Calculated properties

Q: What does r2SCAN give for the ($\mathrm{O_{i}}$ + $\mathrm{O_{i}}$) complex in corundum (alumina) (defect charge of -2) (remark: such values missed their lab check)?
A: The initial-state O 1s binding-energy shift from the perfect crystal (one atom 1.3 Å from the defect's centre, the lower in value of 2 sorts there) is -2.13 eV, the initial-state O 1s binding-energy shift from the perfect crystal (one atom 1.3 Å from the defect's centre, the higher in value of 2 sorts there) is -2.04 eV, the initial-state O 1s binding-energy shift from the perfect crystal (one atom 1.5 Å from the defect's centre) is 1.31 eV, the initial-state O 1s binding-energy shift from the perfect crystal (one atom 2.6 Å from the defect's centre) is -1.31 eV, the initial-state O 1s binding-energy shift from the perfect crystal (one atom 2.8 Å from the defect's centre) is -0.92 eV and the initial-state O 1s binding-energy shift from the perfect crystal (one atom 2.9 Å from the defect's centre) is 1.36 eV.

Q: What does r2SCAN give for the ($\mathrm{v_{Y}}$ + $\mathrm{v_{O}}$) complex in cubic yttrium oxide (No. 206) (Y site (6 × O, 2.25–2.33 Å), q = -1) (remark: such values missed their lab check)?
A: The initial-state O 1s binding-energy shift from the perfect crystal (one atom 2.6 Å from the defect's centre, the lower in value of 2 sorts there) is -0.96 eV, the initial-state O 1s binding-energy shift from the perfect crystal (one atom 2.6 Å from the defect's centre, the higher in value of 2 sorts there) is -0.66 eV, the initial-state O 1s binding-energy shift from the perfect crystal (one atom 3.0 Å from the defect's centre) is -1.06 eV, the initial-state O 1s binding-energy shift from the perfect crystal (one atom 3.2 Å from the defect's centre) is -1.12 eV, the initial-state O 1s binding-energy shift from the perfect crystal (one atom 3.5 Å from the defect's centre) is 0.21 eV and the initial-state O 1s binding-energy shift from the perfect crystal (one atom 3.7 Å from the defect's centre, the 3rd highest in value of 3 sorts there) is -1.02 eV.

Q: What does r2SCAN give for the ($\mathrm{v_{O}}$ + $\mathrm{S_{O}}$) complex in alpha-quartz silica (defect charge of 0) (remark: such values missed their lab check)?
A: The initial-state O 1s binding-energy shift from the perfect crystal (one atom 3.3 Å from the defect's centre) is 0.03 eV, the initial-state O 1s binding-energy shift from the perfect crystal (one atom 3.8 Å from the defect's centre) is -0.04 eV, the initial-state O 1s binding-energy shift from the perfect crystal (one atom 3.9 Å from the defect's centre, the lower in value of 2 sorts there) is -0.10 eV, the initial-state O 1s binding-energy shift from the perfect crystal (one atom 3.9 Å from the defect's centre, the higher in value of 2 sorts there) is 0.18 eV, the initial-state O 1s binding-energy shift from the perfect crystal (mean over 2 atoms 4.0 Å from the defect's centre) is 0.01 eV and the initial-state O 1s binding-energy shift from the perfect crystal (one atom 4.1 Å from the defect's centre) is 0.09 eV.

Q: What does r2SCAN give for the ($\mathrm{v_{O}}$ + $\mathrm{v_{O}}$) complex in monoclinic hafnium oxide (No. 14) (O site (4 × Hf, 2.14–2.25 Å), q = -2) (remark: such values missed their lab check; the ground state's spin is unsure)?
A: The initial-state O 1s binding-energy shift from the perfect crystal (mean over 2 atoms 2.8 Å from the defect's centre) is -0.42 eV, the initial-state O 1s binding-energy shift from the perfect crystal (mean over 2 atoms 2.9 Å from the defect's centre) is -0.39 eV, the initial-state O 1s binding-energy shift from the perfect crystal (mean over 2 atoms 3.0 Å from the defect's centre) is -0.30 eV, the initial-state O 1s binding-energy shift from the perfect crystal (mean over 2 atoms 3.3 Å from the defect's centre) is -0.52 eV, the initial-state O 1s binding-energy shift from the perfect crystal (mean over 2 atoms 3.9 Å from the defect's centre, the lower in value of 2 sorts there) is -0.58 eV and the initial-state O 1s binding-energy shift from the perfect crystal (mean over 2 atoms 3.9 Å from the defect's centre, the higher in value of 2 sorts there) is -0.35 eV.

Task: estimate the r2SCAN result for the ($\mathrm{N_{O}}$ + $\mathrm{Mg_{Hf}}$) complex in ordered Hf$_{0.5}$Zr$_{0.5}$O$_{2}$ (No. 7) (+3 charge state, polar o-phase, Hf and Zr ordered on alternate (001) planes, O site with O–Hf = 2.04–2.13 Å (×2) and O–Zr = 2.17 Å (×1)) (remark: such values missed their lab check).
Answer: initial-state O 1s binding-energy shift from the perfect crystal (one atom 1.3 Å from the defect's centre) 4.55 eV, initial-state O 1s binding-energy shift from the perfect crystal (one atom 1.5 Å from the defect's centre) 4.32 eV, initial-state O 1s binding-energy shift from the perfect crystal (one atom 2.2 Å from the defect's centre) 0.22 eV, initial-state O 1s binding-energy shift from the perfect crystal (one atom 2.5 Å from the defect's centre) 0.27 eV, initial-state O 1s binding-energy shift from the perfect crystal (one atom 3.1 Å from the defect's centre) 0.43 eV and initial-state O 1s binding-energy shift from the perfect crystal (one atom 3.2 Å from the defect's centre, the 4th highest in value of 4 sorts there) -0.04 eV

Q: What does r2SCAN give for the point defect $\mathrm{Pt_{Zr}}$ in monoclinic zirconia (defect charge of -2) (remark: such values missed their lab check)?
A: The initial-state O 1s binding-energy shift from the perfect crystal (mean over 3 atoms 2.0 Å from the defect's centre) is 0.01 eV, the initial-state O 1s binding-energy shift from the perfect crystal (one atom 2.1 Å from the defect's centre) is 0.21 eV, the initial-state O 1s binding-energy shift from the perfect crystal (one atom 3.0 Å from the defect's centre) is -0.85 eV, the initial-state O 1s binding-energy shift from the perfect crystal (one atom 3.1 Å from the defect's centre, the 3rd highest in value of 3 sorts there) is -1.01 eV, the initial-state O 1s binding-energy shift from the perfect crystal (one atom 3.1 Å from the defect's centre, the 2nd highest in value of 3 sorts there) is -0.80 eV and the initial-state O 1s binding-energy shift from the perfect crystal (one atom 3.1 Å from the defect's centre, the highest in value of 3 sorts there) is -0.29 eV.